DFT results

formula, symmetry, theory, lowest zone-center optical phonon frequency (negative if imaginary) [cm⁻¹], mean high-frequency relative permittivity, long-wavelength refractive index n∞ averaged over polarisation directions
GaTaO4, "Cmmm, No. 65", PBEsol, 91.17, 5.150, 2.269